First-principles data

MgCd$_2$Be$_2$Te$_5$ (space group I$\bar{4}$m2)
functional: HISS
theoretical band gap E$_g$: 2.78 eV